First-principles data

LiYRhAs [F-43m] was studied in DFT-LDA, where its formation energy per atom equals -0.84 eV/atom.
the scandium indium lead bromide ScInPbBr6 [P312] was studied in HSE06 hybrid DFT, where its formation energy per atom equals -1.41 eV/atom.